First-principles data

Pb2Sn6Se7S (space group Cm) by hybrid DFT (HSE06) (remark: doubtful: it includes the strain energy of another functional's geometry) → alloy formation enthalpy from the Pm parent compounds PbSn3S4 and PbSn3Se4 1.650 meV atom⁻¹